crystal, case, functional, remark, result
3C-SiC, "Ag dopant on a Si site, spin magnetic moments of 2 and 3 μB in charge states +1 and 0, respectively", DD-r2SCAN, -, E(+/0) - E_VBM 0.50 eV; E_CBM - E(+/0) 2.10 eV
Ta segregated to a substitutional site at the Σ5 (310)[001] STGB in fcc Cu, "one Ta atom per 0.20 nm² of GB area, tension normal to the GB at 0 K, lateral lattice parameters fixed, 40-site bicrystal, minimum width 3.6 Å, GB spacing 12 Å", r²SCAN, not checked against measurements; usually a few % past an instability, theoretical strength σth (maximum normal stress in tension) 22.3 GPa